Simulation summary

| crystal | space group | system | method | remark | result |
|---|---|---|---|---|---|
| polar orthorhombic (Pca21) Hf0.25Zr0.75O2 with Ge on 6.25% of the cation sites | - | stress-free, one quasi-random Zr23Hf7Ge2O64 cell, uniform polarization reversal with the polar and spacer layers swapping roles | r²SCAN+rVV10 | this method missed its lab check; another path to the same state is lower; real films switch at far lower fields | ideal coercive field from the steepest point of the switching energy profile, forward 10.8 MV/cm; intrinsic coercive field from the maximum slope of the switching path, backward 11.0 MV/cm |
| OH-terminated m-HfO2(-111) (terminal OH: 2.3 nm⁻², bridging OH: 2.3 nm⁻²) | - | adsorbed product of the step O-MoF5* + H2O → O-MoF4(OH)* + HF (earlier: MoF6 binds at O-H and loses F as HF), coverage 0.76 per nm² | r²SCAN on r²SCAN+rVV10 geometries | the product may have lower forms | adsorbate-induced vacuum level shift relative to the adsorbate-free surface -0.01 eV |
| H-passivated Si(110) with a single H bonded to every outermost Si atom | - | methylsilane adsorbed, 1.25 nm² cell, gas at 10 Pa | transition-state theory on ωB97M-V//r²SCAN+rVV10 | not checked against measurements | common logarithm of the fraction of sites occupied by the intact molecule at equilibrium at 250 °C, disregarding reactions -8.5 |
| O vacancy near the amorphous ZrO2/amorphous Al2O3 interface | - | 0.9 Å into the amorphous Al2O3 from interface 1, total charge +1, reaction: H in the O vacancy → the vacancy + H on a nearby anion | r²SCAN + harmonic transition-state theory | one path at one site in one model; only H's modes are counted; no tunnelling; not checked against measurements | forward kinetic isotope effect, k_H/k_D, at 125 °C 1.5; forward kinetic isotope effect, k_H/k_D, at 400 °C 1.4 |
| pseudomorphic Pt on Al(111) | - | - | r²SCAN+rVV10 | - | ε = (a_∥ − a_0)/a_0, with a_0 from the film's own fcc (111) 1.6 % |
| amorphous InGaZnO4 quenched at 270 K/ps | - | O atom (bonded to 2 In and 1 Ga; 3.09 Å from the defect) at an O vacancy (charge +2; the missing O was bonded to 2 In and 2 Zn; nearest metals In at 2.2 Å, In at 2.4 Å, Zn at 2.7 Å, Zn at 2.9 Å and Zn at 3.1 Å) | HSE06 on r²SCAN geometries | such values missed their lab check; a learned potential made the glass | ¹⁷O quadrupolar coupling constant C_Q 5.83 MHz |
| gaseous Rh(dmae) | - | name: (2-dimethylaminoethoxo)rhodium | ωB97M-V//ωB97X-D3(BJ) | not checked against measurements; a ground state's spin is unsure | negative-ion vertical detachment energy 0.45 eV |
| wurtzite AlN | P63mc | B on Al's site, charge +1, spin 1/2, about Cs symmetry, nucleus: N with 4 Al at 1.88 to 1.91 Å, 2.91 Å from the atom with the most spin, mean of 2 alike | HSE06 | - | ¹⁴N A-tensor eigenvalue of smallest magnitude 1.21 MHz; intermediate-magnitude principal value of the ¹⁴N hyperfine tensor 1.23 MHz; largest-magnitude principal value of the ¹⁴N hyperfine tensor 7.99 MHz; core-polarization contribution to the ¹⁴N isotropic hyperfine coupling constant -2.08 MHz |
| Fe–As pair (neutral atoms, isolated) | - | lowest electronic state found, relative to the separate atoms | scalar-relativistic r²SCAN | not checked against measurements | potential energy of interaction with the atoms 0.6 Å apart 753.8 eV; potential energy of interaction with the atoms 0.7 Å apart 448.4 eV; potential energy of interaction with the atoms 0.8 Å apart 270.9 eV; potential energy of interaction with the atoms 0.9 Å apart 164.0 eV; potential energy of interaction with the atoms 1 Å apart 99.93 eV; potential energy of interaction with the atoms 1.1 Å apart 61.20 eV |
| wurtzite zinc oxide | P63mc | N_O–Zn_i, charge +2, spin 1/2, about C1 symmetry, nucleus: O with 4 Zn at 1.92 to 2.02 Å, 3.22 Å from the atom with the most spin | r²SCAN on HSE06 geometries | in a test radical the isotropic part was over 25% off the all-electron value | Fermi contact hyperfine coupling a_iso of ¹⁷O -6.16 MHz; ¹⁷O dipolar hyperfine coupling T (A∥ = a_iso + 2T) -7.98 MHz |
| rupture of the Zr–N bond of ZrF3-NHZr(OH)3 (a molecular model of the oxidised surface of zirconium nitride) by the OH⁻ anion in water | - | 3 further explicit waters, etchant at 1 mol/L, hydrolysis | LC-ωPBE-D3(BJ)/SMD//B3LYP-D4 | this method missed its lab check; the change with temperature is unreliable; the metal has fewer neighbors than in many solids, so may react far more easily than its film; the metal may hold too few waters; ωB97M-V's barriers on metals are below measured ones; forms with a further bridge, which can be much lower, were left out | per-bond log10 TST rate (rate in s⁻¹) for 1 M etchant at T = 80 °C 6.2 |
| second transition state in the aqueous cleavage of the Si-Si bond of SiF-Si under the dimer of a nine-atom cage cut from Si(100) and capped with H (a cluster model of silicon) by OH⁻ | - | 3 further explicit waters, etchant at 1 mol/L, associative path; at this point: Si-Si breaks | ωB97M-V/SMD//B3LYP-D4 | - | Wiberg bond index of the Si–Si bond to the leaving group 0.16; charge of the central Si in Knizia's intrinsic atomic orbital scheme 1.08 e; q_IAO(leaving Si) -0.31 e |